Simulation summary

[GGA-PBEsol] monoclinic TiMoIr3Co3 intermetallic (space group Pm, No. 6), ruthenium-for-iridium substitution (site 1 of 3), 16.7% Ru substitution: near-Fermi-level density of states (DOS, window half-width ≈ 0.4 eV) = 0.945 states/eV per atom
[GGA-PBEsol] L12 Ag3Au, platinum-for-gold substitution, sublattice concentration 1/8: ΔE_sub = 0.16 eV
[PET-MAD-S 1.6 (machine-learned potential)] trigonal SnSi5 (tin silicide) (space group P3m1, No. 156), (11-20) slab, 6.0 Å layer with hydrogen surface passivation: E_surf with the bulk solid and H2 molecules as reference states = 0.207 J/m^2
[PET-OMat-S (machine-learned potential)] tetragonal ordered Ta0.5Nb0.5Te4 (space group P422, No. 89): bulk modulus K = 28 GPa
[DFT-LDA] 1T-titanium(IV) selenide (space group P-3m1, No. 164), free-standing 2D crystal, 3-layer-thick film: near-Fermi-level density of states (DOS, window half-width ≈ 0.2 eV) = 0.314 states/eV per atom
[PBE+D3(BJ)] rhombohedral GaSbSe2Te (space group R3m, No. 160), bismuth-for-antimony substitution, sublattice concentration 1/7: a = 3.934 angstrom, c-axis length = 28.13 angstrom, average distance from the dopant site to its 6 nearest neighbors = 3.001 angstrom, atomic volume change ΔΩ/Ω_0 = 0.535 %
[GGA-PBE] (11-20)-oriented rhombohedral C3Ge2Si4Sn surface (space group R3m, No. 160), film thickness 7.0 Å: ⟨d_NN⟩ = 2.052 angstrom, film thickness t from the outermost nuclear positions = 7.029 angstrom, minimum nearest-neighbour distance = 1.807 angstrom
[GGA-PBEsol] triclinic B6Ba3O16Sn2 (space group P-1, No. 2): formation energy per atom = -2.50 eV/atom
[PBE0@PBE] (100)-oriented monoclinic BrPbS2Sb surface (space group C2/m, No. 12), film thickness 20.5 Å: computed bandgap = 2.11 eV
[GGA-PBEsol] tetragonal CoCu2 intermetallic (space group I4/mmm, No. 139), (001) slab, film thickness 22.0 Å: surface formation energy = 1.87 J/m^2
[GGA-PBEsol] (100)-oriented monoclinic ordered CoGe0.5Si0.5 surface (space group P21, No. 4), film thickness 4.5 Å (remark: doubtful: it includes the strain energy of another functional's geometry): surface formation energy = 1.76 J/m^2
[r²SCAN] La2ScAlO6 (space group R-3), (11-20) surface, 5.6 Å film: electron affinity (EA) = 1.76 eV